Computed values

Interstitial silicon diffusion in Ir1 O2 [P42/mnm] was studied in optB86b-vdW on r2SCAN geometries (remark: not checked against measurements), where its E_m along [001] equals 0.96 eV, its E_m (3D) equals 1.23 eV and its transition-state solution energy of Si, highest saddle, vs. elemental bulk Si equals 1.88 eV.
Within harmonic transition-state theory on rev-vdW-DF2, the reaction SiH3Cl* → SiH3* + Cl* on Si-terminated MnP-type RhSi(011) (axes b < a < c) precovered with 8.8 Cl per nm² (simulation cell of 1.58 nm² in the surface plane) (remark: this method missed its lab check on clean surfaces' barriers) is found to have a base-10 logarithm of the forward reaction rate constant in s⁻¹ at 200 °C of -4.0, a base-10 logarithm of the forward reaction rate constant in s⁻¹ at 300 °C of -1.3, a base-10 logarithm of the forward reaction rate constant in s⁻¹ at 400 °C of 0.6, a log₁₀(k_−1/s⁻¹), reverse step, per site with θ = 1 for each reacting adsorbate, T = 300 °C of -2.2 and a log10 of the reactive uptake coefficient at 300 °C, excluding site blocking by the layer of -14.6.
La-doped antipolar orthorhombic Pbca HfO2 with 6.25% La on the cation sites and 1.56% charge-compensating O vacancies on the O sites (epitaxially strained to the (001) plane of the polar phase at -3% biaxial strain, in its own lowest-energy orientation, single Hf30La2O63 SQS) was studied in r2SCAN+rVV10 (remark: not checked against measurements), where its energy referenced to the polar Pca21 film equals -79.8 meV per formula unit.
Within PBE0-D3(BJ)/SMD//B3LYP-D4, the aqueous cleavage of the Si-O bond of Si(OH)3-OSi(OH)3 (a cluster model of SiO2) by water (6 further explicit waters, in pure water, associative path) (remark: this method missed its lab check; in ωB97M-V/SMD it lies below a neighboring minimum, so is no barrier from that side) is found to have a Gibbs energy of activation Δ‡G for TS1 measured from the isolated reactants (formation of the Si-O bond, 25 °C) of 38.5 kJ mol⁻¹, a ΔG‡(TS2, H transfer) measured from the separated reactants at 25 °C of 52.9 kJ mol⁻¹, a G_rel of the 3rd TS (H transfer, T = 25 °C, zero at separated reactants) of 56.9 kJ mol⁻¹ and a ΔG(TS4) vs. separated reactants (Si–O cleavage, 25 °C) of 59.5 kJ mol⁻¹.
Within transition-state theory on RPBE//r2SCAN+rVV10, the etch step (*Ge)2(*SiH)Ge• + CH3F(g) → (*Ge)2(*SiH)GeF + CH3(g) (the dangling bond taking F from CH3F) on Si0.5Ge0.5(100)-(2×1):H (one H per dimer atom) (periodic slab with a lateral area of 1.22 nm²) (remark: r2SCAN+rVV10 missed its lab check on barriers; one random arrangement of the alloy; semilocal DFT tends to lower or remove radicals' barriers) is found to have a log10 of the forward rate per vacant site (s⁻¹) from the gas at a reactant partial pressure of 1 Torr and 25 °C of -11.8, a log10 of the forward rate per vacant site (s⁻¹) from the gas at a reactant partial pressure of 1 Torr and 250 °C of -4.9 and a log10 of the forward rate per vacant site (s⁻¹) from the gas at a reactant partial pressure of 1 Torr and 600 °C of -0.9.
the gas-phase protolysis Si(CH3)4 + CH3SH → Si(CH3)3(SCH3) + CH4 was studied in ωB97M-V//ωB97X-D3(BJ), where its Eckart transmission coefficient for the highest-energy transition state at 100 °C equals 1.7, its Eckart transmission coefficient for the highest-energy transition state at 200 °C equals 1.4, its Eckart transmission coefficient for the highest-energy transition state at 300 °C equals 1.2 and its Eckart transmission coefficient for the highest-energy transition state at 400 °C equals 1.2.
A Zn atom (bonded to 4 O; 3.90 Å from the defect) at interstitial H (charge -1; as a hydroxyl; nearest metals Zn at 2.3 Å, Zn at 2.5 Å, Zn at 2.5 Å, Zn at 2.5 Å and In at 2.8 Å) in a-In-Zn-O (cation ratio In:Zn = 1:5) was studied in HSE06 on r2SCAN geometries (remark: such values missed their lab check; a learned potential made the glass; it may ionize in a larger cell; metals trap two of the electrons, and in HSE06 such forms are almost never as stable as charge +1; includes a lasting rearrangement of the glass), where its nuclear quadrupole coupling constant C_Q of ⁶⁷Zn equals 15.6 MHz.
Within binary-encounter-Bethe (BEB) theory on G0W0 levels//ωB97X-D3(BJ), gaseous GeH2(GeH3) (name: (germyl)dihydridogermanium) (remark: this method missed its lab check) is found to have a peak electron-impact TICS of 9.93 Å².
Within DFT-r2SCAN, antimony at the niobium position (SbNb) in Nb1 Si2 [P6222] (remark: not checked against measurements) is found to have a Sb impurity formation energy, referenced to bulk Sb and bulk Nb of 6.25 eV.
One He atom in amorphous SiOₓ with x = 1.75 (modelled as Si40O70) (at one cell's lowest site, centred 3.08 Å from the nearest atom of the undisturbed glass, closest contact He to O 3.10 Å) was studied in r2SCAN+rVV10 (remark: not checked against measurements; the glass is a bond-switching model), where its gas insertion energy E_ins (w.r.t. the free gas, negative for binding) equals -0.05 eV and its ZPE correction to E_sol equals 0.01 eV.
A vacancy–aluminum defect pair (VC–AlC) in diamond (C) (net spin moment: 1 μB for charge 0, 2 μB for charge -1) was studied in HISS (remark: such values missed their lab check), where its E(q = 0, R_eq of q = -1) − E(q = 0, R_eq of q = 0) equals 0.44 eV, its Huang-Rhys parameter for charge state 0, from the relaxed geometry of charge state -1 equals 7.5, its effective vibrational energy ħΩ of the charge 0 state along the 0/-1 configuration coordinate equals 60 meV, its E(q = -1, R_eq of q = 0) − E(q = -1, R_eq of q = -1) equals 0.25 eV, its Huang-Rhys parameter for charge state -1, from the relaxed geometry of charge state 0 equals 4.5 and its effective vibrational energy ħΩ of the charge -1 state along the 0/-1 configuration coordinate equals 56 meV.
Within rev-vdW-DF2, Sb_2 on hydroxylated monoclinic HfO2(-111), terminal OH density 2.3 nm⁻², bridging OH density 2.3 nm⁻² (lowest-energy structure found, unreacted with the surface) (remark: the same calculation in r2SCAN+rVV10 missed its lab check) is found to have an E_b/n relative to isolated adatoms (positive = attractive) of 1.14 eV, an E_(N−1) + E_1 − E_N (adsorbed clusters and isolated adatom) of 2.28 eV and an E_b/n relative to isolated gas-phase atoms (positive = bound) of 2.08 eV.
The reaction OH* + H* → H2O(g) (recombinative desorption) at an adatom and the nearest rest atom (N-H and Ga-OH) on (0001)-oriented GaN with a surface that is 2×2 reconstructed with N adatoms and otherwise covered by adsorbed hydrogen (1.05 nm² slab cell) was studied in r2SCAN+rVV10 (remark: not checked against measurements; other bonds change too), where its reaction energy to the separated products equals 3.61 eV, its reaction energy, final state = products on the surface before desorption equals 0.00 eV and its desorption energy of the gas-phase product equals 3.61 eV.
a substrate-free HfO2 film 6 cation layers thick, cut parallel to the (-111) plane of the monoclinic P21/c crystal (with 2 H2O taken up on each face, doped with 1 Al for Hf and 1 interstitial H per 44 Å² cell, dopants in the second cation layer) was studied in r2SCAN on r2SCAN+rVV10 geometries (remark: the same calculation in r2SCAN+rVV10 missed its lab check), where its E(Al in the given layer) − E(Al at the film center) equals -0.092 eV per Al.
Within r2SCAN ΔSCF on r2SCAN+rVV10 geometries, an O atom (in C4H10InO3; bonded to O and C) of the adsorbed product of the step O-InEt2* + O3 → O-InEt(OOOEt)* (earlier: InEt3 binds at O-H and loses Et as C2H6) on α-cristobalite SiO2(101) with 4.9 single silanols per nm² (coverage 0.61 per nm²) (remark: not checked against measurements; the product may have lower forms) is found to have an O 1s binding energy shift relative to O bonded to O in gas-phase O3 of -2.41 eV, an oxygen 1s binding energy shift excluding final-state relaxation (measured from O bonded to one neighbouring O in O3 vapour) of -0.50 eV and a screening contribution to the O 1s binding energy shift vs. O bonded to O in gaseous O3 of -1.91 eV.
Within r2SCAN on HSE06 geometries, cobalt at the hafnium position (CoHf) in ordered Hf0.5Zr0.5O2 [Pc] (polar orthorhombic polymorph, (001) planes occupied alternately by hafnium and zirconium, defect with net charge -2, electron spin 3/2 and symmetry close to C1) is found to have a net unpaired spin on all cobalt atoms combined of 2.71 electrons, a net unpaired spin on all hafnium atoms combined of 0.01 electrons, a net unpaired spin on all oxygen atoms combined of 0.27 electrons and a net unpaired spin on all zirconium atoms combined of 0.02 electrons.
the reaction Hf(CH3O)(MeCp)2N* → Hf(CH3O)(MeCp)2* + N* on Hf/N-terminated HfN(100) was studied in rev-vdW-DF2 (remark: this method missed its lab check), where its transition-state energy relative to the adsorbed reactant equals 2.78 eV.
A germanium–gallium defect pair (GeAl–GaAl) in alpha-Al2O3 [R-3c] (in the q = -1 charge state) was studied in DFT-r2SCAN (remark: such values missed their lab check), where its initial-state O 1s core-level binding-energy shift relative to the perfect crystal, averaged over 3 atoms 1.6 Å from the defect center equals -0.76 eV, its O 1s BE(defective) − BE(pristine), initial state only, 3-atom mean for the lower-valued of 2 kinds of site at 2.9 Å from the defect centre equals -0.95 eV, its average initial-state O 1s core-level shift (CLS, binding-energy scale) from pristine bulk for 3 atoms in the shell 2.9 Å from the defect center, higher in value of the shell's 2 environments equals -0.32 eV and its initial-state O 1s core-level binding-energy shift relative to the perfect crystal, averaged over 2 atoms 4.6 Å from the defect center equals -0.60 eV.
The etch step (*Ge)SiF3 + HF(g) + H2O(g) → *GeH + H2O(g) + SiF4(g) (HF breaking the last Si-Ge back bond, with H2O as the proton's relay) on Ge(111), with one H on each top Ge atom (1.25 nm² cell) was studied in HSE06-D3(BJ)//r2SCAN+rVV10 (remark: its k-points omit Γ, so the gap may be too wide; other bonds change too), where its theoretical gap between the highest occupied and lowest unoccupied levels of the thin slab, surface states included, after the step and loss of any gaseous product equals 1.82 eV, its vacuum-referenced energy of the slab's highest occupied state after reaction and desorption of any volatile product equals -4.87 eV and its E_LUMO − E_vac of the slab (after the step, any gaseous product desorbed) equals -3.05 eV.
Within r2SCAN+rVV10//rev-vdW-DF2, SiHI2 adsorbed on a silicon-terminated TaSi2(10-12) slab precovered with 6.5 iodine atoms per nm² (simulation cell of 1.53 nm² in the surface plane) (remark: the same calculation in rev-vdW-DF2 missed its lab check on clean surfaces; the surface itself rearranges; the layer rearranges into a higher form than its reference, and a lower one may exist; an adsorbed state may be short-lived; the search may have missed a lower arrangement of the layer) is found to have a coverage-induced change in adsorption energy from the clean surface (positive if weaker) of 1.48 eV.
Y on W's site at the ⟨100⟩ edge dislocation in W [Im-3m] (Burgers vector ⟨100⟩, line along ⟨011⟩, glide plane (011), one defect per 8.9 Å of line) was studied in DFT-PBEsol, where its Y nearest-neighbour distance at the dislocation core equals 2.61 angstrom, its net charge of Y at the dislocation core from Löwdin population analysis equals -0.14 e, its distance of the lowest-energy site from the dislocation core centre equals 1.3 angstrom and its percentage excess in Voronoi volume at its preferred site in the pristine core equals 24.5 %.
The reaction W-O + HCl → W-Cl + H-O of one molecule with one W-O bond in amorphous phase of WO3 (at one 1.7 Å bond picked for a low transition state, with the attacked W bonded to 5 O, and the leaving O to 1 W, at the transition state) was studied in r2SCAN+rVV10 (remark: a learned potential made the glass; other bonds change too; its cells are open ones, with large voids; the attacked bond doesn't fully break), where its W···O separation of the attacked centre and the leaving atom equals 1.75 angstrom, its r(W_attacked–Cl_molecule) equals 3.76 angstrom, its distance between the Cl of the molecule and the transferred H equals 1.41 angstrom and its internuclear distance r from the migrating H to the leaving-group O equals 1.39 angstrom.
a stack of 6 WS2 monolayers in AbA CaC AbA BcB CaC AbA order (atomic planes listed from the bottom, A/B/C for anions and a/b/c for cations) was studied in rev-vdW-DF2 with spin-orbit coupling (remark: not checked against measurements), where its contribution of layer 6 from the bottom to the valence band maximum equals 16 %, its CB edge position (0.53 of the way from the zone centre to K) vs. top vacuum level equals -4.586 eV, its proportion of the conduction-band-edge state localised in layer 1 from the bottom equals 14 %, its proportion of the conduction-band-edge state localised in layer 2 from the bottom equals 44 %, its proportion of the conduction-band-edge state localised in layer 3 from the bottom equals 28 % and its proportion of the conduction-band-edge state localised in layer 4 from the bottom equals 10 %.
Rh(acac)3* → Rh(acac)2* + acac* on B-precovered Rh(211) (11.2 B/nm²) (1.78 nm² cell, acac: acetylacetonate) was studied in r2SCAN+rVV10//rev-vdW-DF2 (remark: the same calculation in rev-vdW-DF2 missed its lab check on clean surfaces' barriers; the energy of spin polarization is rev-vdW-DF2's; DFT didn't follow the whole path; the slab's lower magnetic state isn't used; the clean surface's value is doubtful), where its change in transition-state energy from the clean surface, with both energies relative to the gas equals 0.78 eV.
a bilayer of MoSiGeN4 (N-Ge-N-Mo-N-Si-N from the bottom) on MoSi2N4 in AbBcBbA CaAbAaC stacking (sites labeled bottom to top, uppercase for anions and lowercase for cations, strained to the same lattice parameter) was studied in HSE06 on r2SCAN+rVV10 geometries (remark: not checked against measurements), where its theoretical bandgap energy equals 1.65 eV.
A Ga atom (bonded to 4 O; to 5 O without the defect; 3.56 Å from the defect) at an O vacancy holding one H (charge -1; as H on metal; the missing O was bonded to 2 In and 2 Zn; nearest metals In at 1.7 Å, In at 2.0 Å, Zn at 2.3 Å, Zn at 2.9 Å and Ga at 3.6 Å) in amorphous multicomponent oxide with In, Ga and Zn cations in a mole ratio of 5:1:3 was studied in DFT-r2SCAN (remark: not checked against measurements; a learned potential made the glass; it may ionize in a larger cell; metals trap two of the electrons, and in HSE06 such forms are almost never as stable as charge +1; without the cell's charged background, about 0.2 eV higher per unit of positive charge; with the core hole its sign may differ), where its initial-state Ga 1s core-level binding energy shift relative to the Ga average in the defect-free film equals -0.18 eV and its initial-state gallium 1s core-electron binding energy minus that of the same atom without the defect equals 0.09 eV.
Within DFT-r2SCAN, the tetragonal (P42/nmc) phase of HfO2 doped with Sc on 6.25% of cation sites, with 1.56% of the O sites vacant for charge compensation (epitaxially strained to the (111) plane of the polar phase at -2% biaxial strain, in its own lowest-energy orientation, single Hf30Sc2O63 SQS) (remark: the same calculation in r2SCAN+rVV10 missed its lab check; the tetragonal cell is distorted, and is tetragonal only on average) is found to have an energy referenced to the polar Pca21 film of 22.7 meV per formula unit.
A free-standing 1.87 nm thick (110) film of OsSi [Pm-3m] (9 atomic layers, 300 K, current along [001]) was studied in DFT-r2SCAN (remark: not checked against measurements), where its G_ball/W equals 14.4 G₀/nm, its conductance per unit cross-section in the ballistic limit equals 0.598 ×10¹⁵ S/m², its ratio of ballistic conductance per cross-sectional area to that of the bulk equals 1.38 and its (σ/τ)/(σ/τ)_bulk at equal constant τ equals 0.899.
oxygen-vacancy–hydrogen complex near the interface of an amorphous La2O3 film on amorphous SiO2 (at a depth of 1.6 Å in amorphous SiO2 from interface 1) was studied in DFT-r2SCAN (remark: one site in one model; a metastable level in HSE06; the passivant doesn't stay bonded at the defect; its depth differs with its charge; the same calculation in HSE06 missed its lab check), where its thermodynamic transition level ε(+1/0) relative to the valence band maximum of amorphous La2O3 equals 3.57 eV.
Within rev-vdW-DF2, SiH3N(CH3)2 adsorbed on Ru/Si-terminated CsCl-type RuSi(110) precovered with 4.1 N(CH3)2 per nm² (simulation cell of 0.97 nm² in the surface plane) (remark: the surface itself rearranges; the layer rearranges into a higher form than its reference, and a lower one may exist; a pose with a barely broken bond is lower; an adsorbed state may be short-lived) is found to have a minimum adsorbate–surface Si–Ru distance of 2.40 angstrom, a minimum adsorbate–surface H–Ru distance of 1.65 angstrom, an adsorbate C–N bond length of 1.45 angstrom, an adsorbate N–Si bond length of 1.75 angstrom and a longest Si–H bond in the adsorbed species of 1.87 angstrom.
Niobium at the silicon position (NbSi) in 4H-SiC (4H polytype, charge 0, spin 1/2, on the quasi-cubic site of Si, about C1 symmetry, nucleus: Si with 4 C at 1.86 to 1.90 Å, 3.22 Å from the atom with the most spin) was studied in DFT-HSE06 (remark: not fully relaxed; the isotropic part lacks core polarization), where its ²⁹Si a_iso equals -36.9 MHz and its ²⁹Si anisotropic hyperfine parameter b (with A∥ = a + 2b) equals -1.64 MHz.
the elementary step SiHI2* → SiI2* + H* on the Si termination of Mo3Si(110) at 5.9 nm⁻² O precoverage (simulation cell of 1.35 nm² in the surface plane) was studied in r2SCAN+rVV10//rev-vdW-DF2 (remark: the same calculation in rev-vdW-DF2 missed its lab check on clean surfaces' barriers), where its change in transition-state energy from the clean surface, with both energies relative to the gas equals 0.59 eV.